{"compound": "Sr₂FeRhO₆", "space_group": "R3̄", "method": "DFT (r2SCAN)", "Curie–Weiss θ [K]": -71}
{"compound": "LiB6C", "space_group": "Amm2", "method": "HSE06 + SOC", "900 K intrinsic carrier concentration [cm^-3]": 6.3e+13}
{"compound": "I-42d SiO2(001) on Fm-3m PbS(100)", "method": "r²SCAN+rVV10 with HSE06 band edges", "remark": "this method missed its lab check", "conduction band offset Ec(SiO₂) − Ec(PbS) [eV]": 3.21}
{"compound": "Ni5Ir2Ga", "space_group": "Fmmm", "method": "DFT (r2SCAN)", "electric field gradient Vzz at Ir [×10²¹ V/m²]": -8.04, "asymmetry parameter η of the Ir EFG tensor": 0.64, "modulus of the iridium nuclear quadrupole coupling e²Qq/h [MHz]": 159, "highest ν_NQR(Ir) [MHz]": 84.4}
{"compound": "Sr on top of InAlP₂ (001)", "method": "r²SCAN with HSE06 band edges", "remark": "this method failed a lab check: a barrier's change between two contacts on one III–V crystal; this method failed a lab check: a barrier's change between two nitrides or other such compounds on Si or Ge", "electron barrier height [eV]": 0.76}
{"compound": "layered perovskite Sr₂TiO₄", "system": "r²SCAN-relaxed geometry", "method": "G0W0 from r²SCAN, plus r²SCAN's shift by spin-orbit coupling", "theoretical min. direct gap [eV]": 4.07}
{"compound": "Ba₂Pt₂Al", "space_group": "R3̄m", "method": "r²SCAN+rVV10", "electric field gradient Vzz at Pt [×10²¹ V/m²]": 14.6, "asymmetry parameter η of the Pt EFG tensor": 0.00}
{"compound": "Tl₂TmNpSe₄", "space_group": "P2/m", "method": "r²SCAN+rVV10", "abs(ms) on Np (SOC, no 4f moments) [Bohr magnetons]": 3.55}
{"compound": "ZnMnTeSe", "space_group": "R3m", "method": "r²SCAN+rVV10", "Zn root mean square displacement (1D RMSD) at 0 K [Å]": 0.050, "Mn root mean square displacement (1D RMSD) at 0 K [Å]": 0.052, "Te root mean square displacement (1D RMSD) at 0 K [Å]": 0.041, "Se root mean square displacement (1D RMSD) at 0 K [Å]": 0.046}
{"compound": "Sr₅Ge₂N₆", "space_group": "C2/c", "system": "positive charge carriers (holes)", "method": "r²SCAN + SOC", "maximum S²σ/τ at 300 K [×10¹⁰ W/(m K² s)]": 7.5, "maximum S²σ/τ at 600 K [×10¹⁰ W/(m K² s)]": 13, "maximum S²σ/τ at 900 K [×10¹⁰ W/(m K² s)]": 15}
{"compound": "CsTlRhF₆", "space_group": "P312", "method": "r²SCAN shifted to the HSE06 gap", "linear absorption coefficient (direct transitions, 589 nm) [per μm]": 1.9, "ideal solar cell efficiency for a 0.5 μm thick absorber with direct absorption only [%]": 8.0}
{"compound": "CuIn₀.₅B₀.₅Se₂", "space_group": "I4̄2d", "system": "substitutionally disordered alloy", "method": "hybrid DFT (HSE06)", "theoretical band gap bowing parameter [eV]": 1.99}
{"compound": "ZnVSF5", "space_group": "P-1", "method": "r²SCAN+U shifted to the HSE06 gap", "refractive index at 589 nm": 1.25, "linear absorption coefficient (direct transitions, 589 nm) [per μm]": 1.4}
{"compound": "CaFeIrSi₂", "space_group": "I4̄m2", "method": "r²SCAN + SOC", "iron orbital moment m_orb for the [1 0 −0.06] spin direction [Bohr magnetons]": 0.086}
{"compound": "CaFe₂SiC", "space_group": "Cmcm", "method": "r²SCAN + SOC", "Si orbital moment for magnetization along the b axis [Bohr magnetons]": -0.003, "Fe orbital moment for magnetization along the a axis [Bohr magnetons]": 0.029, "Si orbital moment for magnetization along the a axis [Bohr magnetons]": -0.001}
{"compound": "PbS", "space_group": "Pnma", "method": "HSE06 + SOC", "undoped thermopower S at 600 K with relaxation time inversely proportional to the DOS [uV/K]": -208}
{"compound": "amorphous Bi67Zr33 oxide", "method": "DFT (r2SCAN)", "remark": "a learned potential made the glass", "εs": 27.150}
{"compound": "VFe₄AlSi₂", "space_group": "R3̄m", "system": "conduction electrons", "method": "HSE06 + SOC", "maximum S²σ/τ at 300 K [×10¹⁰ W/(m K² s)]": 21, "maximum S²σ/τ at 600 K [×10¹⁰ W/(m K² s)]": 37, "maximum S²σ/τ at 900 K [×10¹⁰ W/(m K² s)]": 40}
{"compound": "TiRhPtAu", "space_group": "I-4m2", "method": "DFT (r2SCAN)", "electric field gradient Vzz at Pt [×10²¹ V/m²]": 11.4, "asymmetry parameter η of the Pt EFG tensor": 0.00, "electric field gradient Vzz at Au [×10²¹ V/m²]": -18.7, "asymmetry parameter η of the Au EFG tensor": 0.00, "modulus of the gold nuclear quadrupole coupling e²Qq/h [MHz]": 247, "highest ν_NQR(Au) [MHz]": 123}
{"compound": "AgSnAsTe₃", "space_group": "P2₁/m", "system": "positive charge carriers (holes)", "method": "r²SCAN + SOC", "remark": "The undoped crystal's own electrons and holes change the coefficient by 10 μV/K or more up to 10¹⁹ per cm³ at 600 K and up to 10²⁰ at 900 K, and the second set's often at heavier doping and lower temperature too. Those values, of which some even have their sign reversed, hang on the gap, and on giving electrons and holes the same relaxation time. r2SCAN usually makes a gap too narrow. HSE06 gives these bands a gap of 0.53 eV", "maximum S²σ/τ at 300 K [×10¹⁰ W/(m K² s)]": 21, "maximum S²σ/τ at 600 K [×10¹⁰ W/(m K² s)]": 32, "maximum S²σ/τ at 900 K [×10¹⁰ W/(m K² s)]": 41}
{"compound": "EuIrGe₂", "space_group": "Cmcm", "method": "DFT (r2SCAN)", "asymmetry parameter η of the Eu EFG tensor": 0.23, "electric field gradient Vzz at Ir [×10²¹ V/m²]": 6.06, "asymmetry parameter η of the Ir EFG tensor": 0.79}
{"compound": "K2InVCl6", "space_group": "P-1", "method": "r²SCAN+U+rVV10 shifted to the HSE06 gap", "linear absorption coefficient (direct transitions, 589 nm) [per μm]": 18, "ideal solar cell efficiency for a 0.5 μm thick absorber with direct absorption only [%]": 23.6}
{"compound": "amorphous Sr0.8Si0.2O1.2 on InP", "method": "DFT (r2SCAN)", "remark": "a learned potential made the glass; this method failed its lab check", "ρ (insulator) [g/cm³]": 4.058, "optical dielectric constant of the insulator": 2.974}
{"compound": "LiFeP₂O₇", "space_group": "P2₁", "method": "r²SCAN+U", "Li root mean square displacement (1D RMSD) at 0 K [Å]": 0.087, "Fe root mean square displacement (1D RMSD) at 0 K [Å]": 0.040, "P root mean square displacement (1D RMSD) at 0 K [Å]": 0.040, "O root mean square displacement (1D RMSD) at 0 K [Å]": 0.058}
{"compound": "HfCo2Zn", "space_group": "P4/mmm", "method": "r²SCAN + SOC", "magnetic anisotropy constant K [MJ/m³]": -0.42, "MCA energy [meV per magnetic atom]": -0.071}
{"compound": "LaPdAuAl₂", "space_group": "P4/nmm", "system": "197Au Mössbauer spectrum", "method": "DFT (r2SCAN)", "Au Mössbauer ΔEQ [mm/s]": -0.95, "electric field gradient Vzz at Au [×10²¹ V/m²]": -8.98, "asymmetry parameter η of the Au EFG tensor": 0.00}
{"compound": "ZnV1.5Fe0.5O4", "space_group": "I41/a", "system": "random alloy", "method": "r²SCAN+U", "energy of mixing [meV/atom]": 0.6, "interaction parameter Ω [eV per shared site]": 0.011, "net spin moment ms [μ_B/atom]": 0.00, "departure of the cell volume from Vegard's law (positive if larger) [%]": 0.0}
{"compound": "La₂NiIr₄As₃", "space_group": "P4̄m2", "method": "DFT (r2SCAN)", "asymmetry parameter η of the La EFG tensor": 0.26}
{"compound": "La₂MnCo₂", "space_group": "Immm", "method": "r²SCAN + SOC", "magnetic anisotropy constant K [MJ/m³]": 0.66, "MCA energy [meV per magnetic atom]": 0.14}
{"compound": "orthorhombic BeSiN2", "space_group": "Pna21", "method": "DFT (r2SCAN)", "remark": "signs depend on the cell's orientation", "purely electronic Pockels coefficient r33 [pm/V]": 0.06}
{"compound": "CrMn₂SbN", "space_group": "P4/mmm", "method": "r²SCAN + SOC", "orbital moment per Cr atom (M ∥ c) [Bohr magnetons]": 0.010, "orbital moment per Mn atom (M ∥ c) [Bohr magnetons]": 0.008, "orbital moment per Sb atom (M ∥ c) [Bohr magnetons]": 0.006, "Cr orbital moment for magnetization along the a axis [Bohr magnetons]": -0.011, "Mn orbital moment for magnetization along the a axis [Bohr magnetons]": 0.020}
{"compound": "ScZr2Ir", "space_group": "Immm", "system": "193Ir Mössbauer spectrum", "method": "DFT (r2SCAN)", "Ir Mössbauer ΔEQ [mm/s]": -2.31, "electric field gradient Vzz at Ir [×10²¹ V/m²]": -13.3, "asymmetry parameter η of the Ir EFG tensor": 0.89}